## NpTlS₂F (space group P2₁/m)
r2SCAN+rVV10 results
ΔE_f: -1.9 eV atom⁻¹

## Tc₂NaCs₃O₈ (space group C2/m)
r2SCAN results
b-axis hole effective mass: 7.8 m0
hole effective mass m_h* at 2° from [001]: 27 m0
hole effective mass at 2° from the normal to the bc plane: 39 m0

## Ti2MnFeIr2Al2 (space group P-4m2)
r2SCAN results
density of states at the Fermi level: 0.49 per eV per atom

## Sc2ZrSe4 (space group C2/m)
r2SCAN results
absorption cross section per unit volume of a small sphere in water from 400 to 700 nm: 11 μm²/μm³
absorption cross section per unit volume of a small sphere in water from 700 to 1350 nm: 9.3 μm²/μm³

## YBO₃ (space group Cmcm)
r2SCAN results
E(VB) − E(VB−1): 0.15 eV

## orthorhombic langbeinite-type K₂Ca₂S₃O₁₂
r2SCAN results
average volume per atom: 14 Å³ per atom

## CaCr4O8 (space group R-3m)
r2SCAN+U results
perceptual lightness L*: 37
CIELAB a*: 3
CIE b*: -8
colour coordinate C* (CIELAB): 9

## Ti₆Ba₂O₁₁N₂ (space group Cm)
r2SCAN results
number of 5p electrons per barium atom in filled states: 5.9
Ba 5p-band center vs. VBM (occupied states): -11.22 eV
number of 3d electrons per titanium atom in filled states: 2.0
Ti 3d-band center vs. VBM (occupied states): -3.50 eV
number of 2p electrons per oxygen atom in filled states: 5.0
O 2p-band center vs. VBM (occupied states): -3.09 eV

## ScFe2B2C (space group I4/mmm)
r2SCAN results
plasma frequency: 3.45 eV
rms Fermi velocity ⟨v_F²⟩^(1/2): 4.05 ×10⁵ m/s
ρλ: 17.8 ×10⁻¹⁶ Ω m²
lowest plasma frequency ω_p: 2.25 eV
ħω_p (max): 3.91 eV
resistivity scaling figure of merit ρλ for the best axis: 14.0 ×10⁻¹⁶ Ω m²

## ZnNi₄Ca₂Sb₃ (space group P4̄m2)
r2SCAN results
density of states at the Fermi level: 0.50 per eV per atom

## NiCu₂F₅ (space group Cmcm)
r2SCAN+U results
average volume per atom: 13 Å³ per atom

## AlGaSrTe₄ (space group P4/nbm)
r2SCAN+rVV10 results
magnitude of the Ga quadrupole coupling constant: 2.10 MHz
highest nuclear quadrupole resonance frequency of gallium: 1.05 MHz
V_zz at the Al nucleus: -0.26 ×10²¹ V/m²
EFG asymmetry (Al): 0.00
magnitude of the Al quadrupole coupling constant: 0.935 MHz
highest nuclear quadrupole resonance frequency of aluminum: 0.281 MHz

## Ti₂ZrO (space group Cmmm)
r2SCAN results
ε_2 at 0.5 eV excluding the intraband (Drude) term: 35
ε_2 at 0.75 eV excluding the intraband (Drude) term: 29
ε_2 at 1 eV excluding the intraband (Drude) term: 27
ε_2 at 1.25 eV excluding the intraband (Drude) term: 29
ε_2 at 1.5 eV excluding the intraband (Drude) term: 29
ε_2 at 2 eV excluding the intraband (Drude) term: 25

## RbLaSnS4 (space group P21/m)
r2SCAN+rVV10 results
number of 4p electrons per rubidium atom in filled states: 6.0
Rb 4p-band center vs. VBM (occupied states): -10.11 eV
number of 5d electrons per lanthanum atom in filled states: 1.7
number of 4f electrons per lanthanum atom in filled states: 0.2
La 4f-band center vs. VBM (occupied states): -1.29 eV
number of 5s electrons per tin atom in filled states: 1.1

## MoCuTeO₆ (space group P4̄2₁m)
r2SCAN+rVV10 results
m_n* parallel to the (001) plane: 3.1 m0
conduction-band effective mass along c: 15 m0

## CuYNa₂F₈ (space group P1̄)
r2SCAN shifted to the HSE06 gap results
direct-transition absorption onset at α = 1 × 10⁴ cm⁻¹: 3.83 eV
calculated onset energy in excess of the band gap E_g: 0.17 eV
direct-transition absorption onset at α = 10 × 10⁴ cm⁻¹: 4.09 eV
direct contribution to the absorption coefficient at 589 nm: 0.00 per μm
ideal solar conversion efficiency of a 0.5 micron thick PV cell without phonon-assisted absorption: 0.3 %